DFT results

r2SCAN molecular dynamics run on β-Si₃N₄(0001) with 6.0 F per nm² and 6.0 NH per nm², recoil ejection of NH from the surface, kick 25° from the outward normal at a random open azimuth to the group NH as a whole, which has 2 N-Si bonds to the surface and whose N lies 1.32 Å below the highest atom, 1.50 nm² cell at 0 K, one trajectory after a recoil of 11.47 eV finished: perpendicular kinetic energy E⊥ of NH at 5.43 fs = 6.82 eV, perpendicular kinetic energy E⊥ of NH at 11.43 fs = 3.30 eV, perpendicular kinetic energy E⊥ of NH at 20.79 fs = 1.55 eV, perpendicular kinetic energy E⊥ of NH at 32.24 fs = 1.51 eV, perpendicular kinetic energy E⊥ of NH at 42.5 fs = 1.74 eV, perpendicular kinetic energy E⊥ of NH at 53.44 fs = 1.79 eV